Co4PtNi (P6/mmm)
functional: MS-B86bl
theoretical electronic band gap: 0.0 eV

Ag<sub>2</sub>Ni<sub>2</sub>SbSn (P4mm), at the lattice parameters of Ag<sub>2</sub>Au<sub>2</sub>SnSb
functional: HSE
theoretical electronic band gap: 0.0 eV